First-principles data

rev-vdW-DF2 predicts that the band of the Si-O stretch of OH bonded to Si (one mode per cell) at the reacting site after the step O-H* + RuCp2 → O-Ru(C5H5)* + CpH on alpha-cristobalite SiO₂ (101) surface carrying 4.9 × 10¹⁴ single silanols/cm² (cell area 1.6 nm²) (remark: not checked against measurements; the product may have lower forms) has an IR intensity per cell from the dynamic dipole normal to the surface of 43 km/mol.